Simulation summary

crystal & space group & method & result \\
\hline
orthorhombic HfRhY & Imma & r²SCAN & states at the Fermi level 0.79 per eV per atom \\
orthorhombic BiSbSe$_{3}$ & - & r2SCAN+rVV10 shifted to the HSE06 gap & refractive index at long wavelengths 3.90; electronic permittivity 15.2; refractive index at 589 nm 5.13; birefringence at long wavelengths 0.562; birefringence at 589 nm 1.488; onset of direct absorption at 1 per μm 1.44 eV \\
cubic Cr$_{2}$VW & Fm$\bar{3}$m & r²SCAN & states at the Fermi level per eV per atom of its element (V 3d) 0.46; states at the Fermi level per eV per atom of its element (W 5d) 0.31; states at the Fermi level per eV per atom of its element (Cr 3d) 0.45 \\
tetragonal Hf$_{4}$NiZn & P4/mcc & r²SCAN & states at Fermi level with spin-orbit coupling 1.18 per eV per atom; cohesive energy with spin-orbit coupling 5.25 eV/atom \\
monoclinic Ba$_{4}$CO$_{9}$Tl$_{2}$ & Cm & r²SCAN & volume 17.4 Å³/atom \\
cubic NbNi$_{4}$Rh & F$\bar{4}$3m & r²SCAN & Curie temperature 191 K; mean field temperature 253 K; Curie Weiss temperature 249 K; magnon bandwidth 523 meV \\
hexagonal Ge$_{6}$V$_{6}$Zr & P6/mmm & r²SCAN & mean Bader basin volume (Zr) 14.6 Å³; mean Bader basin volume (V) 11.0 Å³; mean Bader basin volume (Ge) 18.8 Å³ \\
monoclinic Ni$_{2}$NpS$_{4}$Tl$_{2}$ & C2/m & r²SCAN & electron mass (along b) 2.0 m_e; electron mass (at 4° from the normal to the bc plane) 2.5 m_e; electron mass (at 4° from c) 7.4 m_e \\
trigonal CaN$_{2}$Zn$_{2}$ & P$\bar{3}$m1 & r²SCAN & bulk over shear modulus 1.50; longitudinal sound speed 6.88 km/s; transverse sound speed 4.09 km/s; mean sound speed 4.53 km/s; Debye temperature 585 K; minimum lattice thermal conductivity 1.6 W/(m K) \\
Sr2MnSi2O7 & P-421m & r2SCAN+U & shear modulus 38.6 GPa; Young's modulus 101 GPa; Poisson ratio 0.31; density 3.87 g/cm³; hydrostatic bulk modulus 90.6 GPa; universal anisotropy index 0.15 \\
monoclinic Li$_{2}$MnPuSe$_{4}$ & P2/m & HSE & theoretical least direct gap 0.28 eV \\
tetragonal MgRhZr$_{4}$ & P4/mmm & r²SCAN & interband ε2 (3 eV) 14; interband ε2 (5 eV) 8.7 \\